We ran r2SCAN+rVV10 with HSE06 band edges on SrZrO3 (100) (Pm-3m) on a GaAs (100) (F-43m) substrate, lattice match 2 and found that its valence offset (film less substrate) is -2.14 eV and its conduction offset (film less substrate) is 1.40 eV.